Compound	Space group	System	Method	Remark	Result
layered perovskite potassium tetrafluoronickelate	-	+3.38% [100]/[001] shear strain	DFT (PBEsol)	-	net spin moment 0.00 μ_B/atom
Pt₄S₂Se₃Te₃	P3m1, no. 156	-	PBE+D3(BJ)	doubtful: it relaxed to a cell whose proportions differ from the given one's by over 8%	V/N 20.5 Å³ per atom
CoNiGeSi	Pmc21	-	r2SCAN meta-GGA	-	density of states within about 0.2 eV of the Fermi energy 0.305 states/eV per atom
Ge₂SeTe	P2₁/m, no. 11	-	rev-vdW-DF2	-	calculated Eg^dir 0.470 eV
CoAuCuIn	F-43m	-2.4% biaxial strain in the (110) plane	DFT-LDA	doubtful	mean in-plane stress (negative in compression) -7.815 GPa
BaNbO₃	Pm3̄m, no. 221	constrained to the EuNbO₃ lattice	DFT (PBEsol)	-	⟨dNN⟩ 2.168 Å; average Ba-site bond length (12 nearest neighbors) 2.832 Å
GaAl3B2P6	Cm	-4.5% biaxial strain in the (100) plane	DFT (PBE)	-	V/N 16.4 Å³ per atom
VNb2N3	P-6m2	on the lattice of VW2N3	DFT (PBEsol)	-	density of states within about 0.2 eV of the Fermi energy 0.135 states/eV per atom